Simulation summary

According to r²SCAN, rock salt Al0.75Sc0.25N with As on 8.33% of the anion sites (stress-free, one quasi-random Al36Sc12N44As4 cell) (remark: not checked against measurements) has a lattice constant a of 4.343 Å. At the PBEsol level, Cu2Lu (space group Imma, No. 74) shows a lattice constant a of 4.1819 Å, a lattice constant b of 6.5138 Å and a lattice constant c of 7.1482 Å. At the PBEsol level, a CaTiO3/CaZrO3 superlattice (perovskite structure, (111) orientation) (3 and 1 cation planes in turn, stress-free, space group P21/c, pseudocubic axes a ≤ b ≤ c) (remark: not checked against measurements) shows a lattice constant a of 3.843 Å, a lattice constant b of 3.858 Å, a lattice constant c of 3.858 Å, a volume per formula unit of 57.19 Å³, a mean bond angle at the anions that join octahedra of 151.2 degrees and a largest deviation of a cell angle from 90° of 1.3 degrees. At the r2SCAN+rVV10 level, Be-Hf codoped zincblende AlN with 12.5% and 12.5% of the cations replaced, respectively (stress-free, one quasi-random Al36Be6Hf6N48 cell) (remark: not checked against measurements) shows a lattice constant a of 4.397 Å. At the r2SCAN+rVV10 level, the anatase polymorph of TiO2 with substitution of 1 Ti by Nd and 1 O by F in every 16 formula units (lowest arrangement found, stress-free, space group P1, the ideal anatase cell's axes a ≤ b) (remark: not checked against measurements) shows a lattice constant a of 3.778 Å, a lattice constant b of 3.802 Å, a lattice constant c of 9.879 Å, a volume per formula unit of 35.47 Å³ and a largest deviation of a cell angle from 90° of 0.2 degrees. At the r²SCAN level, Na-Ga codoped zincblende ZnO with 4.17% and 4.17% of the cations replaced, respectively (stress-free, one quasi-random Zn44Na2Ga2O48 cell) (remark: not checked against measurements) shows a lattice constant a of 4.567 Å. According to PBEsol, zinc blende AlN with In on 16.7% of the cation sites and Y on 16.7% of the cation sites (stress-free, one quasi-random Al32In8Y8N48 cell) (remark: not checked against measurements) has a lattice constant a of 4.611 Å. At the r2SCAN+rVV10 level, layered hexagonal phase of ZnO with tin on 2.08% of the cation sites and a compensating cation-vacancy concentration of 2.08% of those sites, constrained to stay flat (stress-free, one quasi-random Zn46SnO48 cell) (remark: not checked against measurements) shows a lattice constant a of 3.411 Å and a lattice constant c of 4.474 Å. At the PBEsol level, AlN with dual cation substitution by Mg (8.33%) and Si (8.33%) in the layered-hexagonal (h-BN-type) phase, layers held planar (clamped to the wurtzite phase's (0001) plane at +1% biaxial strain, one quasi-random Al40Mg4Si4N48 cell) (remark: not checked against measurements) shows a lattice constant a of 3.150 Å and a lattice constant c of 4.351 Å. At the PBEsol level, Ca-Si codoped zincblende Al0.67Sc0.33N with 2.08% and 2.08% of the cations replaced, respectively (stress-free, one quasi-random Al30Sc16SiCaN48 cell) (remark: not checked against measurements) shows a lattice constant a of 4.545 Å. According to PBEsol, vacancy-compensated Ag-doped Pca2₁ HfO2, Ag on 6.25% of cation sites and vacancies on 4.69% of O sites (stress-free, one quasi-random Hf30Ag2O61 cell) (remark: not checked against measurements) has a lattice constant a of 5.219 Å, a lattice constant b of 5.023 Å and a lattice constant c of 5.079 Å. According to LDA, anatase TiO2 co-doped with 1 Er and 1 Ta on Ti sites per 16 formula units (lowest arrangement found, stress-free, space group P1, the ideal anatase cell's axes a ≤ b) (remark: not checked against measurements) has a lattice constant a of 3.769 Å, a lattice constant b of 3.773 Å, a lattice constant c of 9.643 Å, a volume per formula unit of 34.28 Å³ and a largest deviation of a cell angle from 90° of 0.1 degrees. At the r2SCAN+rVV10 level, In-substituted GaN in the layered hexagonal phase, kept flat, with In at 16.7% cation-site occupancy (clamped to the wurtzite phase's (0001) plane at +2% biaxial strain, one quasi-random Ga40In8N48 cell) (remark: not checked against measurements) shows a lattice constant a of 3.301 Å and a lattice constant c of 4.952 Å. At the PBEsol level, vacancy-compensated Gd-doped Pca2₁ Hf0.75Zr0.25O2, Gd on 6.25% of cation sites and vacancies on 1.56% of O sites (stress-free, one quasi-random Hf23Zr7Gd2O63 cell) (remark: not checked against measurements) shows a lattice constant a of 5.253 Å, a lattice constant b of 5.044 Å and a lattice constant c of 5.080 Å. According to PBEsol, (Bi, Sc) co-substituted perovskite CaTiO3 (1 Bi on Ca sites and 1 Sc on Ti sites per 8 formula units) (one quasi-random cell, stress-free, space group P1, pseudocubic axes a ≤ b ≤ c) (remark: not checked against measurements) has a lattice constant a of 3.829 Å, a lattice constant b of 3.840 Å, a lattice constant c of 3.843 Å and a volume per formula unit of 56.49 Å³. According to r2SCAN+rVV10, layered hexagonal (held flat) GaN with Mg on 8.33% of the cation sites and Zr on 8.33% of the cation sites (clamped to the wurtzite phase's (0001) plane at 0% biaxial strain, one quasi-random Ga40Mg4Zr4N48 cell) (remark: not checked against measurements) has a lattice constant a of 3.232 Å and a lattice constant c of 4.970 Å.